Computed values

With r²SCAN+rVV10 on r²SCAN geometries, we obtain for the recoil ejection of Si(SiH)F2 from the surface of hydrogen-terminated silicon (111) surface (one H per topmost atom) after uptake of 1.7 HF per square nanometer (kick along the outward normal to the group Si(SiH)F2 as a whole, which has 3 Si-Si bonds to the surface and whose Si lies 2.98 Å below the highest atom, 1.15 nm² cell at 0 K) (remark: the same calculation in r2SCAN missed its lab check on differences between elements' cohesive energies) a frozen-atom removal energy (to take neutral Si(SiH)F2 far away with every atom frozen) of 7.41 eV.
Calculations on the recoil ejection of WH from the surface of initially bare W(110), then modified (added H: 3.5 per nm²) (kick along the outward normal to the group WH as a whole with ligands that it shared with its neighbours, which has 10 W-W and 2 H-W bonds to the surface and whose W lies 1.06 Å below the highest atom, 0.85 nm² cell at 0 K) with PBEsol on r²SCAN geometries (remark: the same calculation in r2SCAN missed its lab check on differences between elements' cohesive energies) yield a frozen-atom removal energy (to take neutral WH far away with every atom frozen) of 12.27 eV.
With HSE06 on r²SCAN geometries, we obtain for the recoil ejection of S from the surface of reconstructed clean monoclinic HfO2(001) after replacing O with S at a density of 0.9 per nm² (kick along the outward normal to the S atom, which has 3 S-Hf bonds to the surface and is outermost, 1.06 nm² cell at 0 K) (remark: not checked against measurements) a frozen-atom removal energy (to take neutral S far away with every atom frozen) of 7.61 eV.
Calculations on the recoil ejection of GaCl from the surface of OH-terminated a-InGaZnO4, reconstructed, then dosed with HCl at 1.7 nm⁻² (kick along the outward normal to the group GaCl as a whole, which has 3 Ga-O bonds to the surface and whose Ga lies 1.71 Å below the highest atom, 1.16 nm² cell at 0 K) with r²SCAN+rVV10 on r²SCAN geometries (remark: not checked against measurements; a learned potential made the glass) yield a frozen-atom removal energy (to take neutral GaCl far away with every atom frozen) of 8.85 eV.
With PBEsol on r²SCAN geometries, we obtain for the recoil ejection of AlF2 from the surface of a-Al2O3 with F (reconstructed) (kick along the outward normal to the group AlF2 as a whole with ligands that it shared with its neighbours, which has 4 Al-O and 2 F-Al bonds to the surface and whose Al lies 2.99 Å below the highest atom, 1.11 nm² cell at 0 K) (remark: not checked against measurements; a learned potential made the glass) a frozen-atom removal energy (to take neutral AlF2 far away with every atom frozen) of 12.38 eV.
Calculations on the recoil ejection of TiCl4 from the surface of TiN(100) with 3 Cl substituted for each N at 2.8 per nm², from the bare surface (kick along the outward normal to the group TiCl4 as a whole with ligands that it shared with its neighbours, which has 1 Ti-N and 4 Cl-Ti bonds to the surface and whose Ti lies 0.48 Å below the highest atom, 0.71 nm² cell at 0 K) with PBEsol on r²SCAN geometries (remark: not checked against measurements) yield a frozen-atom removal energy (to take neutral TiCl4 far away with every atom frozen) of 7.32 eV.
Calculations on the recoil ejection of Al from the surface of aluminum (111) (clean starting surface, added oxygen coverage 14.5 nm⁻²) (kick along the outward normal to the Al atom, which has 9 Al-Al and 3 Al-O bonds to the surface and lies 0.72 Å below the highest atom, 0.83 nm² cell at 0 K) with PBEsol on r²SCAN geometries (remark: the same calculation in r2SCAN missed its lab check on differences between elements' cohesive energies) yield a frozen-atom removal energy (to take neutral Al far away with every atom frozen) of 7.86 eV.
Calculations on the recoil ejection of O from the surface of ruthenium (0001) (clean starting surface, added oxygen coverage 11.9 nm⁻²) (kick along the outward normal to the O atom, which has 3 O-Ru bonds to the surface and is outermost, 0.76 nm² cell at 0 K) with RPBE on r²SCAN geometries (remark: the same calculation in r2SCAN missed its lab check on differences between elements' cohesive energies) yield a frozen-atom removal energy (to take neutral O far away with every atom frozen) of 4.60 eV.
Calculations on the recoil ejection of SiF(NH2) from the surface of β-Si3N4(0001) with 6.0 NH2 and 6.0 NH per nm², then modified (added HF: 0.7 per nm²) (kick along the outward normal to the group SiF(NH2) as a whole, which has 2 Si-N bonds to the surface and whose Si lies 1.57 Å below the highest atom, 1.50 nm² cell at 0 K) with r²SCAN+rVV10 on r²SCAN geometries (remark: not checked against measurements) yield a frozen-atom removal energy (to take neutral SiF(NH2) far away with every atom frozen) of 8.86 eV.
Calculations on the recoil ejection of O from the surface of bare buckled-dimer Ge(100)-p(2×2) + O (0.8 nm⁻²) (kick along the outward normal to the O atom, which has 2 O-Ge bonds to the surface and is outermost, 1.28 nm² cell at 0 K) with PBEsol on r²SCAN geometries (remark: the same calculation in r2SCAN missed its lab check on differences between elements' cohesive energies) yield a frozen-atom removal energy (to take neutral O far away with every atom frozen) of 6.55 eV.
Calculations on the recoil ejection of Nb from the surface of clean (100) surface of niobium (kick along the outward normal to the Nb atom, which has 9 Nb-Nb bonds to the surface and is outermost, 0.87 nm² cell at 0 K) with r2SCAN (remark: this method missed its lab check on differences between elements' cohesive energies) yield a frozen-atom removal energy (to take neutral Nb far away with every atom frozen) of 6.94 eV.
Calculations on the recoil ejection of Br from the surface of copper (110) (clean starting surface, added bromine coverage 8.4 nm⁻²) (kick along the outward normal to the Br atom, which has 5 Br-Cu bonds to the surface and lies 0.16 Å below the highest atom, 0.72 nm² cell at 0 K) with PBEsol on r²SCAN geometries (remark: the same calculation in r2SCAN missed its lab check on differences between elements' cohesive energies) yield a frozen-atom removal energy (to take neutral Br far away with every atom frozen) of 3.07 eV.
Calculations on the recoil ejection of Si(NH2) from the surface of rearranged form of α-cristobalite SiO2(101) with NH2 (kick along the outward normal to the group Si(NH2) as a whole, which has 3 Si-O bonds to the surface and whose Si lies 2.35 Å below the highest atom, 1.63 nm² cell at 0 K) with RPBE on r²SCAN geometries (remark: not checked against measurements) yield a frozen-atom removal energy (to take neutral Si(NH2) far away with every atom frozen) of 14.22 eV.
Calculations on the recoil ejection of S from the surface of monolayer of MoS2, then modified (S replaced by 2 O: 2.9 per nm²) (kick along the outward normal to the S atom, which has 4 S-Mo bonds to the surface and lies 2.17 Å below the highest atom, 1.40 nm² cell at 0 K) with PBEsol on r²SCAN geometries (remark: not checked against measurements) yield a frozen-atom removal energy (to take neutral S far away with every atom frozen) of 6.38 eV.
Calculations on the recoil ejection of F from the surface of surface-fluorinated bixbyite In2O3(111), 3.4 bridging F nm⁻² (kick along the outward normal to the F atom, which has 2 F-In bonds to the surface and is outermost, 1.78 nm² cell at 0 K) with RPBE on r²SCAN geometries (remark: not checked against measurements) yield a frozen-atom removal energy (to take neutral F far away with every atom frozen) of 4.61 eV.
Calculations on the recoil ejection of SiF from the surface of Si0.5Ge0.5(100)-(2×1), with one H on each dimer atom, then modified (H replaced by F: 1.6 per nm²) (kick along the outward normal to the group SiF as a whole, which has 1 Si-Si and 2 Si-Ge bonds to the surface and whose Si lies 1.55 Å below the highest atom, 1.22 nm² cell at 0 K) with r2SCAN (remark: not checked against measurements) yield a frozen-atom removal energy (to take neutral SiF far away with every atom frozen) of 6.05 eV.
With r2SCAN, we obtain for the recoil ejection of Mo from the surface of molybdenum (110) (clean starting surface, added chlorine coverage 4.8 nm⁻²) (kick along the outward normal to the Mo atom, which has 10 Mo-Mo and 2 Mo-Cl bonds to the surface and lies 1.82 Å below the highest atom, 0.84 nm² cell at 0 K) (remark: this method missed its lab check on differences between elements' cohesive energies) a frozen-atom removal energy (to take neutral Mo far away with every atom frozen) of 6.92 eV.